[learned potential, on a structure that it relaxed and DFT didn't] tetragonal Co5GeB2 (112) surface in I4/mcm, no. 140, slab: large: adsorption energy of COOH predicted by a machine-learned interatomic potential on its own optimized structure, with no DFT optimization = -1.37 eV, adsorption energy of HCOO predicted by a machine-learned interatomic potential on its own optimized structure, with no DFT optimization = -2.18 eV, E_ads(COOH) − E_ads(HCOO) (MLIP energies, MLIP-relaxed geometry, no DFT relaxation) = 0.81 eV
[learned potential, on a structure that it relaxed and DFT didn't] D03 Fe3Si (110) surface, slab: large: adsorption energy of COOH predicted by a machine-learned interatomic potential on its own optimized structure, with no DFT optimization = -1.30 eV, adsorption energy of HCOO predicted by a machine-learned interatomic potential on its own optimized structure, with no DFT optimization = -1.58 eV, E_ads(COOH) − E_ads(HCOO) (MLIP energies, MLIP-relaxed geometry, no DFT relaxation) = 0.28 eV